DFT results

Compound, Symmetry, Theory, Formation energy [eV per atom]
URu₂Rh, "P4/mmm, No. 123", r2SCAN, -0.5
CsSrBi, "P4/nmm, No. 129", r2SCAN, -0.9
Ag3Cr2F12, P-3, r2SCAN+U, -2.1
PbCdF₆, "R3̄, No. 148", r2SCAN+rVV10, -2.2
LiNd, "Pm3̄m, No. 221", r2SCAN, 0.1
Ga₂HfCl₆, "Fm3̄m, No. 225", r2SCAN+rVV10, -1.5